First-principles data

At the PBEsol+DMFT level, orthorhombic ZnFeO2 [Pmmm, No. 47] shows a long-time d-shell moment in the paramagnet (maximum over sites) of 3.846 μ_B and a largest equal-time local magnetic moment of any d shell of 3.866 μ_B.

At the PBEsol+DMFT level, cubic MnIrCoSn [F-43m, No. 216] (-1% uniaxial strain along [110]) shows a long-time d-shell moment in the paramagnet (maximum over sites) of 3.701 μ_B and a largest equal-time local magnetic moment of any d shell of 3.833 μ_B.